Calculated properties

When the Mg_Ge defect in quartz-type GeO₂ (charge +2, spin 2, about C1 symmetry, nucleus: Ge with 4 O at 1.72 to 1.82 Å, 3.42 Å from the atom with the most spin) is calculated with HSE06 (remark: a lower, rearranged state exists; the ground state is unsure), the quadrupole coupling eQVzz/h of ⁷³Ge is -41.7 MHz, the field-gradient asymmetry η is 0.19, the net spin on the atom (in its Voronoi cell) is -0.011 electrons, the net s spin on the atom (in its PAW sphere) is -0.006 electrons, the net p spin on the atom (in its PAW sphere) is -0.014 electrons and the net d spin on the atom (in its PAW sphere) is 0.003 electrons.
We ran PBEsol on HSE06 geometries on the (Ge_Al + V_Al) complex in AlN (charge -1, spin 1/2, about Cs symmetry, nucleus: Ge with 4 N at 1.79 to 1.91 Å, part of the defect, 4.9 Å from the atom with the most spin) and found that its quadrupole coupling eQVzz/h of ⁷³Ge is 37.3 MHz and its net spin on the atom (in its Voronoi cell) is 0.000 electrons.